First-principles data

gas-phase reaction Si(CH3)3(OC(CH3)(CHC(CH3)(O))) → Hacac + Si(CH2)(CH3)2, Hacac: acetylacetone (enol) | RPBE//PBE0-D3(BJ) (remark: not checked against measurements) | reaction enthalpy at 298 K 209.7 kJ/mol
the gas-phase silylation Al(CH3)2Cl + SiH2Cl2 → Al(SiHCl2)(CH3)2 + HCl | CCSD(T)//ωB97X-D3(BJ) (remark: not checked against measurements) | enthalpy of reaction at 298 K 168.2 kJ/mol
exchange reaction CoCl2(g) + AlH3(g) → CoHCl(g) + AlH2Cl(g) | PBE0-D3(BJ)//ωB97X-D3(BJ) (remark: not checked against measurements) | enthalpy of reaction at 298 K -9.3 kJ/mol
gas-phase reaction GeMe3(NHMe) → GeHMe3 + HN=CH2 | r2SCAN-D4//PBE0-D3(BJ) (remark: not checked against measurements) | reaction enthalpy at 298 K 120.5 kJ/mol
gas-phase reaction MgBr2 + H2O → MgBr(OH) + HBr | r2SCAN-D4//PBE0-D3(BJ) (remark: not checked against measurements) | reaction enthalpy at 298 K 81.3 kJ/mol
gas-phase reaction CH3CHCHCCH → CH3CHCCCH + H | RPBE//PBE0-D3(BJ) (remark: not checked against measurements) | reaction enthalpy at 298 K 375.3 kJ/mol
gas-phase reaction Rh(CH2CHCH2)3 → RhH(CH2CHCH2)2 + CH2CCH2 | ωB97M(2)//PBE0-D3(BJ) (remark: not checked against measurements) | reaction enthalpy at 298 K 208.2 kJ/mol
the gas-phase protolysis ZrF4 + HI → ZrF3I + HF | PBE0-D3(BJ)//ωB97X-D3(BJ) (remark: the same calculation in ωB97M-V missed its lab check on transition metals' reaction enthalpies) | enthalpy of reaction at 298 K 32.9 kJ/mol
the gas-phase reaction SiI2(CH3)2 → SiI(CH3)2 + I | r2SCAN-D4//PBE0-D3(BJ) | reaction enthalpy at 298 K 302.8 kJ/mol
gas-phase reaction LaCp3 + HF → LaCp2F + CpH | ωB97M(2)//PBE0-D3(BJ) (remark: not checked against measurements) | reaction enthalpy at 298 K -1.3 kJ/mol
gas-phase reaction Nb((CH3)3CN)(N(CH3)2)3 → Nb(CH3C(CH3)N)(N(CH3)2)3 + CH3 | r2SCAN+rVV10//PBE0-D3(BJ) (remark: not checked against measurements) | reaction enthalpy at 298 K 248.7 kJ/mol
gas-phase reaction WF4 + SiH4 → WHF3 + SiH3F | ωB97M-V//PBE0-D3(BJ) (remark: not checked against measurements) | reaction enthalpy at 298 K -2.0 kJ/mol | reaction Gibbs energy, Δ_rG, at T = 298 K and p = 1 bar -14 kJ/mol | reaction Gibbs energy, Δ_rG, at T = 500 K and p = 1 bar -23 kJ/mol | reaction Gibbs energy, Δ_rG, at T = 700 K and p = 1 bar -31 kJ/mol
gas-phase reaction SiH3(NMe2) → SiH(NMe2) + H2 | ωB97M-V//PBE0-D3(BJ) | reaction enthalpy at 298 K 145.5 kJ/mol | reaction Gibbs energy, Δ_rG, at T = 298 K and p = 1 bar 113 kJ/mol | reaction Gibbs energy, Δ_rG, at T = 500 K and p = 1 bar 90 kJ/mol | reaction Gibbs energy, Δ_rG, at T = 700 K and p = 1 bar 66 kJ/mol
gas-phase reaction CH3CH(OH)CH2NCH2 → CH2CHCH2NCH2 + H2O | optB88-vdW//PBE0-D3(BJ) (remark: not checked against measurements) | reaction enthalpy at 298 K 67.7 kJ/mol
formation of SiH3 and OH from SiH4 and a free O atom via gas-phase abstraction | PBE0-D3(BJ)//ωB97X-D3(BJ) | enthalpy of reaction at 298 K -56.6 kJ/mol
gas-phase reaction SiCl4 → SiCl3 + Cl | PBE0-D3(BJ) | reaction enthalpy at 298 K 443.7 kJ/mol | reaction entropy at 298 K and 1 bar 153 J/(mol K)